Calculated properties

Compound, Space group, System, Theory, Remark, Result, expt.
2H-gallium(II) sulfide, -, "2D slab, 1L", PET-OMat-S+D3(BJ) (machine-learned potential), -, cleavage energy Ecl 0.29 J m⁻², -
hcp titanium, -, "neutral vacancy, 36 atoms per supercell, pure elements as reference", spline MEAM (force field), -, defect formation energy 2.27 eV, Ti (P63/mmc): vacancy formation energy 1.27 eV
LaBr2Cl, Pm, -, GGA-PBEsol, -, average distance d_avg from Cl to the 3 nearest atoms 2.950 Å; average distance d_avg from Br to the 3 nearest atoms 3.075 Å, -
LiFeP, P4/nmm, "(100) surface, 3.7 Å film", WC, doubtful: it includes the strain energy of another functional's geometry, surface formation energy 1.78 J m⁻², -
ordered Cd0.5Hg0.5S (11-20) surface, #160, t_film = 6.3 Å, PBE0@PBE, -, calculated bandgap 2.81 eV, -
Sn3S2Se3Te, #8, "2D slab, 1L", PBE+D3(BJ), -, work function Φ 5.23 eV, -
CrAsS4, -, 2D slab, r²SCAN, not the ground state, magnetic moment 0.50 μB per atom, -
hexagonal GST-147, -, "Bi-on-Sb substitution (site 1 of 2), site fraction 1/16", rev-vdW-DF2, -, substitution energy E_sub -0.22 eV, -
GaMn3, #194, -, SevenNet-0 (machine-learned potential), -, heat of formation 0.01 eV atom⁻¹, -
NbTiO4 (010) surface, #65, t_film = 6.8 Å, GGA-PBE, -, mean nearest-neighbour distance 1.924 Å; film thickness measured between the outermost atomic centers 6.245 Å; shortest interatomic distance 1.871 Å, -
cooperite (platinum(II) sulfide), -, "As-on-S substitution, (001)-oriented, in-plane biaxial strain of -1%, 1 of 16 sites doped", GGA-PBE, doubtful: it includes the strain energy of another functional's geometry, substitution energy E_sub 1.16 eV, -
Na3BaSr2P3, Amm2, -, MACE-MPA-0 (machine-learned potential), -, bulk modulus K 40 GPa, -